Computed values

dizirconium silicide (I4/mcm), Zr_Si–V_Si defect complex
functional: DFT-r2SCAN
remark: not checked against measurements; a lower path may exist
in-plane migration volume ΔV_m (basal plane): 17.1 Å^3
in-plane attempt frequency ν* (Vineyard), basal plane: 120 THz
absolute value of the imaginary vibrational frequency at the transition state for diffusion within the basal plane: 3.8 THz

W impurity at the hcp Ru (101̄1)[12̄10] symmetric tilt GB, occupying Ru lattice sites, 7.6 solutes per nm²
functional: r2SCAN + Landauer transport
remark: this method missed its lab check on pure metals' clean boundaries; may not be converged
excess specific resistance relative to the clean boundary: 0.21 fΩ m²
ASR (area-specific resistance): 0.494 fΩ m²
electron reflection coefficient R (mean): 44.5 %
specific Landauer conductance (per unit area): 0.9015 ×10¹⁵ S/m²

wurtzite AlN alloyed with Lu at 16.7% of the cation sites, (0001) film, biaxial strain ε = 0%, one Al₄₀Lu₈N₄₈ quasirandom cell, no domain walls
functional: DFT-r2SCAN
remark: not checked against measurements
piezoelectric constant e33: 1.80 C/m2
piezoelectric constant e31: -0.67 C/m2
piezoelectric constant e15: -0.30 C/m2
e31,f: -1.41 C/m2

wurtzite aluminum nitride (P6₃mc), substitutional Be on the Al site complexed with a vacant Al site (Be_Al–Va_Al), net magnetization 2 μB (q = +2), 1 μB (q = +1)
functional: DFT-r2SCAN
remark: the same atoms are lower as another defect; such values missed their lab check
reorganisation energy λ for q = +2, starting at the q = +1 equilibrium geometry: 0.57 eV
dimensionless Huang–Rhys coupling constant S for the defect relaxing in charge state +2 from its charge +1 geometry: 8.5
ħΩ (charge +2, +2/+1 configuration coordinate): 54 meV
reorganisation energy λ for q = +1, starting at the q = +2 equilibrium geometry: 0.56 eV
dimensionless Huang–Rhys coupling constant S for the defect relaxing in charge state +1 from its charge +2 geometry: 8.5
ħΩ (charge +1, +2/+1 configuration coordinate): 54 meV

indium gallium zinc oxide (R3m), substitutional As on the Ga site (As_Ga), ordered approximant, net defect charge +2 e
functional: DFT-PBEsol
remark: its small supercell probably lowers the symmetry
smallest eigenvalue of the on-site force-constant matrix of As: 28.5 eV/Å²
intermediate principal value of the onsite force-constant tensor Φ_ii of the arsenic atom: 38.4 eV/Å²
on-site spring constant k_max of arsenic in the direction of greatest stiffness: 38.5 eV/Å²

baddeleyite (zirconium dioxide), substitutional Cl on the O site complexed with a vacant O site (Cl_O–Va_O), charge state +3, at the O site coordinated by 3 Zr at 2.05–2.16 Å
functional: DFT-r2SCAN
remark: such values missed their lab check
initial-state ΔE_B(O 1s), defective minus perfect crystal, for a single atom 3.6 Å from the defect centre (lower signed value of 2 site types there): 0.67 eV
initial-state O 1s core-level shift (CLS, binding-energy scale) from pristine bulk for one atom in the shell 3.6 Å from the defect center, higher in value of the shell's 2 site classes: 0.92 eV
initial-state O 1s core-level shift ΔE_B with respect to the perfect crystal for the atom at 3.7 Å from the defect centre: 0.68 eV
initial-state O 1s core-level shift ΔE_B with respect to the perfect crystal for the atom at 3.8 Å from the defect centre: 0.64 eV
initial-state O 1s core-level shift ΔE_B with respect to the perfect crystal for the atom at 4.0 Å from the defect centre: 0.84 eV
initial-state O 1s core-level shift ΔE_B with respect to the perfect crystal for the atom at 4.1 Å from the defect centre: 0.46 eV

the gas-phase dissociative electron attachment e⁻ + ZrFCl2 → ZrFCl⁻ + Cl
functional: ωB97M-V//ωB97X-D3(BJ)
remark: not checked against measurements; a ground state's spin is unsure
0 K thermochemical limit for the reaction: 4.01 eV

interstitial H in amorphous In-Ga-Zn oxide (In:Ga:Zn = 4:1:1), 174-atom sample no. 7
functional: DD-PBE0 + transition-state theory with r2SCAN prefactors
remark: a learned potential made the glass; the activation energy is too high, to judge by measurements; corrected for the glass's own relaxation
activation energy of diffusion for the defect in the +1 charge state, 100–400 °C: 1.06 eV
log10 of the diffusion pre-exponential factor D_0 in cm²/s, charge state +1, 100 to 400 °C: -1.3